DFT results

Gd2Zr2O7 (C2/m)
functional: r²SCAN
electron effective mass: 0.60 mₑ

monoclinic KCeSiS4 (P2_1)
functional: r2SCAN+rVV10
electron effective mass: 41.00 mₑ